1. Al$_2$InLa$_2$Sb in Imm2, -1% biaxial strain in the (001) plane: r2SCAN volume 27 Å³ per atom
2. Tm2Co3Si5 in Ibam: PBE volume 15 Å³ per atom